With HSE06, we obtain for a neutral S vacancy defect in AlSiS (R-3m) a change in total supercell magnetisation on introducing a vacancy of 0.00 Bohr magnetons.
Calculations on the (210) surface of BaSO4 (Pnma) with r2SCAN yield a surface energy σ of 0.40 J/m².